* Ga(CH3)3 adsorbed on the clean GaP(110) surface, coverage 0.80 per nm², reacted: split into GaC2H6 (on P) and CH3 (on Ga), 1 Ga-C bond opened: RPBE-D3//r2SCAN+rVV10 (remark: the same calculation in r2SCAN+rVV10 missed its lab check; other products may be lower) reactive adsorption energy E_ads vs. gas-phase adsorbate (more negative = stronger binding) -1.32 eV
* rutile TiO2, Ga atom occupying a Ti lattice site adjacent to an Al atom occupying a Ti lattice site, charge -1, spin 1/2, about C1 symmetry, nucleus: Ti with 6 O at 1.88 to 2.01 Å, 4.52 Å from the atom with the most spin: DD-PBE0 on HSE06 geometries (remark: this charge is never the stable one) ⁴⁷Ti isotropic hyperfine coupling constant -0.23 MHz, dipolar hyperfine constant T for ⁴⁷Ti (A∥ = a_iso + 2T) -0.18 MHz, ⁴⁷Ti quadrupolar coupling constant -20.3 MHz, site spin magnetisation (Voronoi-cell integration) 0.000 electrons
* monoclinic Ga2O3, Si atom occupying a Ga lattice site adjacent to a Li atom occupying a Ga lattice site, charge 0, at a 4-fold site of Ga, C1 symmetry, atom: the defect's Si, with 4 O as neighbours: r²SCAN Einstein wavenumber ν̃_E in the stiffest direction with the remaining atoms held fixed 698 cm-1, Einstein wavenumber along the intermediate principal axis (all other atoms fixed) 614 cm-1, ν̃_E (softest axis, all other atoms fixed) 590 cm-1
* GaN, Si atom occupying a Ga lattice site adjacent to an Al atom occupying a Ga lattice site, charge +1, Cs symmetry, local vibrational mode: the 5th highest of 9 found about its light atoms, shared by the defect's Al and Si, in a phonon gap: r²SCAN (remark: its lab check passed, but had no case like this; further local modes may be missing) harmonic frequency ω 429 cm-1, ω_harm (defect ²⁸Si → ³⁰Si) 426 cm-1
* amorphous indium antimony oxide (In:Sb = 5:1 in atomic ratio) with interstitial hydrogen, site mean: DD-PBE0 + transition-state theory with r2SCAN prefactors (remark: a learned potential made the glass; not checked against measurements; only 4 of 12 sites gave a value; a larger cell would probably lower r2SCAN's barrier at most sites) log10(k/s⁻¹) for the lowest-barrier M–H → hydroxyl conversion at 100 °C, q = -1 4.6, log10(k/s⁻¹) for the lowest-barrier M–H → hydroxyl conversion at 250 °C, q = -1 7.0, log10(k/s⁻¹) for the lowest-barrier M–H → hydroxyl conversion at 400 °C, q = -1 8.4
* Al:HfO2 in the antipolar Pbca phase, 12.5 cation% Al, with compensating V_O on 3.12% of O sites, +2% biaxial strain relative to the polar phase's (111) plane, lowest-energy orientation for this phase, one Hf28Al4O62 SQS cell: HSE06 on r2SCAN+rVV10 geometries (remark: not checked against measurements) calculated band gap (counting any defect levels) 5.68 eV
* elementary step acac* + CH3OH* -> Hacac* + CH3O* on the Ir(100) surface, Hacac: acetylacetone (enol), acac: acetylacetonate: harmonic transition-state theory on optB88-vdW//rev-vdW-DF2 (remark: the same calculation in rev-vdW-DF2 missed its lab check on barriers; close to its periodic image, so may depend on the cell's size) log10 of the forward rate constant in s⁻¹ at 200 °C, per site at unit coverages 7.8, log10 of the forward rate constant in s⁻¹ at 300 °C, per site at unit coverages 8.4, log10 of the forward rate constant in s⁻¹ at 400 °C, per site at unit coverages 8.9, log10 of the reverse rate constant in s⁻¹ at 300 °C, per site at unit coverages 6.7
* F on O's site in amorphous In-Ga-Zn oxide (In:Ga:Zn = 1:2:1), mean over sites: r²SCAN (remark: a learned potential made the glass; not checked against measurements; the sites that gave a value needn't be typical) Fermi level, counted upwards from the conduction band minimum, at which the ion takes two electrons and parts into a neutral O vacancy and a distant ion (charge +1) 0.70 eV
* HCOO adsorbed on Ru(10-15) precovered with 1.2 dmpd per nm², 1.69 nm² cell, dmpd: 2,4-dimethylpentadienyl: r2SCAN+rVV10//rev-vdW-DF2 (remark: the same calculation in rev-vdW-DF2 missed its lab check on clean surfaces) E_form (ref. H2O(g), CH4(g), H2(g)) 0.23 eV
* SiH4 adsorbed on Si-terminated MnP-type RhSi(011) (axes b < a < c) precovered with 4.4 PF3 per nm², simulation cell of 1.58 nm² in the surface plane: rev-vdW-DF2 (remark: an adsorbed state may be short-lived; it may split as it lands) d_max(Si-H) within the adsorbate 1.50 Å
* H-covered Ge(110) with one adatom bound to each topmost Ge, etch step (*Ge)(*GeH)2GeCl + H2O(g) → (*Ge)(*GeH)GeCl(OH) + *GeH2 (H2O breaking the Ge-Ge chain bond), periodic slab with a lateral area of 1.36 nm²: HSE06-D3(BJ)//r2SCAN+rVV10 (remark: r2SCAN+rVV10 missed its lab check on barriers) ΔE‡ relative to the adsorbed reactants 2.61 eV, transition-state energy minus the sum of the isolated reactant energies 2.40 eV, activation energy of the reverse reaction 1.05 eV
* 3C-SiC [F-43m], Co on Si's site, 3C polytype, charge 0, spin 1/2, about Cs symmetry, nucleus: Si with 4 C at 1.88 to 1.90 Å, 3.08 Å from the atom with the most spin, mean of 2 alike, the higher in isotropic coupling's size of 2 such: DD-PBE0 on HSE06 geometries (remark: the isotropic part lacks core polarization) ²⁹Si isotropic hyperfine coupling constant -8.29 MHz, anisotropic part b of the silicon-29 hyperfine interaction (where A∥ = a + 2b) -0.55 MHz
* an O vacancy near the interface of SiO2 on 4H-SiC(11-20), 1.2 Å into the amorphous SiO2 from interface 1, total charge 0, reaction: Si-Si + H2 → Si-H + H-Si: HSE06 + transition-state theory with a kT/h prefactor (remark: one path at one site in one model; not checked against measurements) log10(k_forward [s⁻¹]), ZPE included, at 125 °C -7.8, log10(k_forward [s⁻¹]), ZPE included, at 400 °C 0.9, log10 k_r (s⁻¹, ZPE-corrected, T = 125 °C) -13.6, log10 k_r (s⁻¹, ZPE-corrected, T = 400 °C) -2.5
* non-crystalline In–Ga–Zn oxide with [In]:[Ga]:[Zn] = 1:3:2, Zn atom (with a share of the trapped electrons; neighbours O at 1.94 and 1.98 Å; nearest metal Zn at 2.43 Å; 3.74 Å from the defect) at an O vacancy holding one H (charge -1; as H on metal; the missing O was bonded to 2 Ga and 2 Zn; nearest metals Ga at 1.8 Å, Zn at 2.2 Å, Ga at 2.4 Å, Zn at 3.3 Å and Ga at 3.6 Å): r²SCAN (remark: a learned potential made the glass; metals trap two of the electrons, and in HSE06 such forms are almost never as stable as charge +1) increase in s-electron count within the atomic sphere relative to the same atom without the defect 0.21
* freestanding (001)-oriented monoclinic Hf0.5Zr0.5O2 (P21/c) thin film with a thickness of 6 cation layers, Hf and Zr in alternate planes, 2×1 cell, bare, doped with 1 Ce for Hf per 53 Å² cell, dopants in the middle layers: r2SCAN on r2SCAN+rVV10 geometries (remark: not checked against measurements) Ce solution energy with fluorite CeO2 as the Ce source and monoclinic HfO2 as the sink 0.652 eV per Ce
* Al(CH3)F on Al-terminated Ni2Al3(10-11): r2SCAN+rVV10//rev-vdW-DF2 (remark: the same calculation in rev-vdW-DF2 missed its lab check) reaction energy to form it from solid aluminum and gaseous CH4, HF and H2 -1.97 eV
* regular Al–O bond near the Al2SiO5/GaN(0001) interface, 1.4 Å into the amorphous Al2SiO5 from interface 1, the Ga face, (0001), of GaN against Al2SiO5, total charge 0, reaction: among the atoms of Al-O + HF, a step that breaks O-H, O-Al, O-Al, Al-F, Al-O and Al-F and forms O-H, Al-O, Al-F and Al-O: r2SCAN + harmonic transition-state theory (remark: one path at one site in one model; a more direct path may be much lower; an end point may not be fully relaxed; more than one step, with one saddle converged; only H's modes are counted; no tunnelling; not checked against measurements) forward kinetic isotope effect, k_H/k_D, at 125 °C 4.0, forward kinetic isotope effect, k_H/k_D, at 400 °C 2.4
* monoclinic ZrO2 [P21/c, #14], Ta atom occupying a Zr lattice site adjacent to a Ge atom occupying a Zr lattice site, lowest-energy configuration for each charge state: r²SCAN (remark: its two charges lie on unlike sites or axes; not checked against measurements) (1+/1−) transition level above the valence band 2.91 eV, dε(+1/-1)/dP, referenced to the VBM 39 meV/GPa, ∂(E_CBM − ε(+1/-1))/∂P -38 meV/GPa
* β-Si3N4(0001) with NH2 and NH coverages of 6.0 and 6.0 nm⁻², band of the wag of CH2 bonded to C and N (mixed with the umbrella of CH3 bonded to C; one mode per cell) at the reacting site after the step N-Hf(NH2)(NEtMe)2* + NH3 → N-Hf(NH2)2(NEtMe)* + HNEtMe (earlier: Hf(NEtMe)4 binds at N-H and loses NEtMe as HNEtMe, then NH3 replaces the grafted group's NEtMe with NH2, releasing HNEtMe), lateral cell size 1.5 nm²: GGA-PBEsol (remark: not checked against measurements; the product may have lower forms) out-of-plane IR intensity per cell 0.7 km/mol
* Te at the S position paired with a vacancy of S across the layer in a free-standing 2H-WS2 monolayer: r2SCAN+rVV10 (remark: not checked against measurements) pairing energy (positive if bound) for neutral defects -0.11 eV
* AlH3(N(CH3)3) adsorbed on Mo(110) precovered with 2.3 (Cp) per nm², simulation cell of 1.75 nm² in the surface plane: rev-vdW-DF2 (remark: this method missed its lab check on clean surfaces; it may split as it lands) adsorption energy E_ads (negative = bound) -3.27 eV
* amorphous In-Ga-Zn oxide (In:Ga:Zn = 1:1:4), O atom (bonded to 2 Ga and 1 Zn; 2.78 Å from the defect) at interstitial H (charge -1; as a hydroxyl; nearest metals Zn at 2.3 Å, Zn at 2.5 Å, Zn at 2.5 Å, Zn at 2.6 Å and Ga at 2.9 Å): r²SCAN (remark: not checked against measurements; a learned potential made the glass; it may ionize in a larger cell; metals trap two of the electrons, and in HSE06 such forms are almost never as stable as charge +1; includes a lasting rearrangement of the glass; without the cell's charged background, about 0.2 eV higher per unit of positive charge; with the core hole its sign may differ) O 1s XPS binding energy shift (initial-state approximation) referenced to the mean of all O sites in the defect-free film -0.06 eV, initial-state ΔBE(O 1s) vs. the same atom without the defect -0.07 eV
* NbC [Fm-3m, #225], vacancy-assisted Ir migration, substitutional on the Nb site, paired with V_Nb: optB86b-vdW on r2SCAN geometries (remark: the same calculation in r2SCAN missed its lab check) Q at fixed vacancy concentration 3.94 eV
* polar orthorhombic (Pca21) HfO2 with Y on 6.25% of the cation sites and H on 3.12% of the anion sites, stress-free, one quasi-random Hf30Y2O62H2 cell, single domain, axis 1 the long one and 3 along the polarization as counted from fluorite: r²SCAN (remark: not checked against measurements) piezoelectric coefficient d33 -1.6 pm/V, piezoelectric coefficient d31 -3.4 pm/V, piezoelectric coefficient d32 -1.8 pm/V, piezoelectric coefficient d15 -3.0 pm/V, piezoelectric coefficient d24 6.2 pm/V, thin-film piezoelectric coefficient d33,f along c, substrate-clamped -3.09 pm/V